According to r²SCAN+SOC, a (001)-oriented monoclinic Hf₂Ta₂C₃ surface (C2/m, monoclinic) (15.9 Å thick film) has a density of states within about 0.2 eV of the Fermi energy of 0.348 states/eV per atom.